First-principles data

r2SCAN with HSE06 band edges predicts that Co on Ga's site in Ag2GaBO4 (I-4) (in equilibrium with the phases into which the crystal would decompose) (remark: further charges may be stable) has a formation energy in the +2 charge state with the Fermi level at the valence band maximum of 0.33 eV, a formation energy in the +1 charge state with the Fermi level at the valence band maximum of -0.36 eV and a formation energy in the 0 charge state with the Fermi level at the valence band maximum of 0.60 eV.

G₀W₀@r2SCAN gives enargite-type Cu₃PS₄ (on the r2SCAN structure) a calculated Eg^dir of 2.23 eV.